Calculated properties

Mo3Pt5 (Cmmm) by r2SCAN+D3(BJ) => electronic density of states near the Fermi level (within about 0.2 eV) 1.007 states/eV per atom, energy relative to the P4/mmm phase 116.3 meV atom⁻¹
tetragonal Pd-Au-Ga compound PdAuGa2 (P4/mmm) by r2SCAN (remark: doubtful) => average Fermi velocity 9.971 10⁵ m/s
monoclinic MnGeTe4 (C2/m) by MS0 (remark: doubtful: it includes the strain energy of another functional's geometry) => formation energy from the elements -0.14 eV/atom
monoclinic molybdenum tungsten antimonide (MoWSb3) (Cm), pressurized to 2 GPa by r2SCAN => electronic density of states near the Fermi level (within about 0.2 eV) 0.384 states/eV per atom
Rb2CaMgSb2 (P21/m) by PBEsol => V/N 36.4 Å³ per atom
C34H20F4O2 (P-1) by PBEsol+D3(BJ) (remark: doubtful) => orientationally averaged effective hole mass (harmonic average) 1.906 m_e
orthorhombic Co-Pd-Ni compound Co3Pd4Ni (Pmm2), under uniaxial strain of +0.5% in the [010] direction by HSE06 => magnetic moment 1.08 μB per atom
monoclinic Y4AsC2Se (P2/m) by PBEsol (remark: without LO-TO splitting) => highest-frequency Γ mode without LO–TO splitting 460 1/cm
trigonal Ta4Sb2AsP (P-3m1), keeping the Hf4Sb2AsP lattice by HISS => electronic density of states near the Fermi level (within about 0.2 eV) 0.473 states/eV per atom
orthorhombic Lu2SeO5 (Aem2) by optPBE-vdW (remark: doubtful: the cell isn't fully relaxed) => V/N 14.3 Å³ per atom
rhombohedral B5AlN4P2 (R3), -0.5% isotropic strain within the (0001) plane by PBE0 => theoretical smallest valence-to-conduction band gap at the same k-point 4.291 eV
hexagonal indium lead antimonide (InPbSb) (P63mc), (0001) in-plane biaxial strain of +3%, no out-of-plane cell relaxation by PBEsol (remark: doubtful) => electronic density of states near the Fermi level (within about 0.2 eV) 0.427 states/eV per atom
hexagonal calcium nickel silicide (CaNi3Si2) (P6/mmm) by PBEsol (remark: without LO-TO splitting) => highest-frequency Γ mode without LO–TO splitting 409 1/cm
tetragonal U-Ir-In compound U2Ir2In (P4/mbm) by r2SCAN => magnetic moment 0.77 μB per atom
rhombohedral Lu5CuSe6S2 (R3m) by PET-MAD-S 1.6 (machine-learned potential) (remark: without LO-TO splitting) => highest-frequency Γ mode without LO–TO splitting 324 1/cm
tetragonal yttrium silicide (YSi3) (I4/mmm) by r2SCAN => electronic density of states near the Fermi level (within about 0.4 eV) 0.342 states/eV per atom, Hill shear modulus 51.76 GPa, polycrystalline Young's modulus (Hill) 130.8 GPa, C11 150.2 GPa, C12 60.60 GPa, C13 58.16 GPa